monoclinic Sb₂SeSTe (space group Pm) was studied in LDA, where its energy of mixing from Sb2Se2Te and Sb2S2Te in the R3m structure equals 6.535 meV/atom.